Computed values

At the WC level, the (11-20) rhombohedral ZnRu4V3 surface (R-3m, #166) (6.3 Å film) (remark: doubtful: it includes the strain energy of another functional's geometry) shows a surface energy σ of 2.91 J/m².

According to HSE06, the (110) orthorhombic Al3Zn2Y3 surface (Cmcm, #63) (8.1 Å film) (remark: doubtful: it includes the strain energy of another functional's geometry) has a surface energy σ of 1.41 J/m².

At the PET-OMat-S (machine-learned potential) level, the (010) orthorhombic Al2InAsSb2 surface (Imm2, #44) (12.9 Å film) shows a surface energy σ of 0.51 J/m².

According to r2SCAN+SOC, the (100) tetragonal TcCs2Br4I2 surface (I4/mmm, #139) (15.5 Å film) (remark: doubtful: it includes the strain energy of another functional's geometry) has a surface energy σ of 0.12 J/m².

According to r2SCAN+SOC, the (110) tetragonal VTa8 surface (I4/mmm, #139) (13.8 Å film) (remark: doubtful: it includes the strain energy of another functional's geometry) has a surface energy σ of 2.54 J/m².

According to r2SCAN, the (101) surface of U3Si (I4/mcm) (9.7 Å film) has a surface energy σ of 1.81 J/m².

According to HSE06, the (110) tetragonal PtRh4Ta5 surface (P4/mmm, #123) (6.0 Å film) (remark: doubtful: it includes the strain energy of another functional's geometry) has a surface energy σ of 2.81 J/m².

At the HSE12s level, the (110) surface of Ti2MoPd (Fm-3m) (4.4 Å film) (remark: doubtful: it includes the strain energy of another functional's geometry) shows a surface energy σ of 2.26 J/m².

At the r2SCAN level, the (111) surface of Cs2WBr6 (Fm-3m) (6.1 Å film) shows a surface energy σ of 0.09 J/m².

According to SG4, the (11-20) rhombohedral BiY2Te surface (R-3m, #166) (4.4 Å film) (remark: doubtful: it includes the strain energy of another functional's geometry) has a surface energy σ of 0.83 J/m².

According to MACE-MPA-0 (machine-learned potential), the (110) surface of Sr2Ca2In2N (I41/amd) (3.6 Å film) has a surface energy σ of 0.48 J/m².

At the r2SCAN level, the (101) tetragonal Zn5Cu4Rh surface (P4/mmm, #123) (5.8 Å film) shows a surface energy σ of 1.69 J/m².

According to r2SCAN, the (110) tetragonal RuY2Ca surface (P4/mmm, #123) (4.8 Å film) has a surface energy σ of 0.92 J/m².

At the HSE06 level, the (10-11) surface of Sc3Zr2N4 (R-3m) (11.0 Å film) (remark: doubtful: it includes the strain energy of another functional's geometry) shows a surface energy σ of 2.65 J/m².

At the r2SCAN level, the (10-10) hexagonal Al2In3Ti3 surface (P-62m, #189) (19.2 Å film) shows a surface energy σ of 1.37 J/m².

According to PET-OMat-S (machine-learned potential), the (100) orthorhombic AlCo2Tb2 surface (Immm, #71) (4.0 Å film) has a surface energy σ of 1.13 J/m².

According to r2SCAN, the (001) orthorhombic V2TaSi6 surface (C222, #21) (6.4 Å film) has a surface energy σ of 2.29 J/m².

According to PBEsol, the (110) tetragonal AlAgAu2 surface (P4/mmm, #123) (8.7 Å film) has a surface energy σ of 1.05 J/m².

At the r2SCAN level, the (010) monoclinic AuSrSbSe3 surface (P21/m, #11) (8.0 Å film) (remark: doubtful: it includes the strain energy of another functional's geometry) shows a surface energy σ of 0.16 J/m².

At the r2SCAN+rVV10 level, the (100) TlSe-type GaInTe2 surface (12.4 Å film) shows a surface energy σ of 0.31 J/m².

At the r2SCAN level, the (001) orthorhombic CrLaS3 surface (Pnma, #62) (13.0 Å film) shows a surface energy σ of 0.84 J/m².

At the HSE06 level, the (010) surface of PbSnSSe (P21/m) (6.3 Å film) shows a surface energy σ of 0.34 J/m².

According to HSE06, the (10-10) rhombohedral Hf3N surface (R-3c, #167) (8.0 Å film) (remark: doubtful: it includes the strain energy of another functional's geometry) has a surface energy σ of 2.32 J/m².

At the r2SCAN+D4 level, the (100) orthorhombic Cd2OSe surface (Pnma, #62) (12.0 Å film) (remark: doubtful: it includes the strain energy of another functional's geometry) shows a surface energy σ of 0.60 J/m².

At the HSE06 level, the (100) orthorhombic ZrCa2O4 surface (Pbam, #55) (14.2 Å film) shows a surface energy σ of 1.44 J/m².

According to PET-OMat-S (machine-learned potential), the (100) tetragonal Cu4Mg2Ca surface (I4/mmm, #139) (6.6 Å film) has a surface energy σ of 1.12 J/m².

At the PET-OMAD-S (machine-learned potential) level, the (11-20) hexagonal Pd5Pt surface (P-6m2, #187) (4.1 Å film) shows a surface energy σ of 1.91 J/m².

At the SOGGA level, the (100) tetragonal Fe2YGeP surface (I4mm, #107) (3.9 Å film) (remark: doubtful: it includes the strain energy of another functional's geometry) shows a surface energy σ of 2.18 J/m².

According to LDA, the (110) surface of Y4NbN5 (I4) (10.6 Å film) (remark: doubtful: it includes the strain energy of another functional's geometry) has a surface energy σ of 2.13 J/m².

According to HSE03, the (100) orthorhombic WNbTaSi6 surface (Fmm2, #42) (6.9 Å film) (remark: doubtful: it includes the strain energy of another functional's geometry) has a surface energy σ of 2.32 J/m².

At the PBEsol level, the (100) facet of orthorhombic BaZnO2 (barium zincate) (Pna21, #33) (12.6 Å film) shows a surface energy σ of 0.51 J/m².

At the vdW-DF-cx level, the (110) surface of Sr2PtH6 (Cmce) (10.2 Å film) (remark: doubtful: it includes the strain energy of another functional's geometry) shows a surface energy σ of 0.81 J/m².